{"compound": "Mn-doped Σ7 (0001) twist grain boundary in hcp Ru", "system": "one solute atom per 1.33 nm²", "method": "RPBE", "remark": "the same calculation in r2SCAN missed its lab check", "minimum segregation energy over all sites, relative to a substitutional site in bulk Ru (negative if bound) [eV]": -0.20}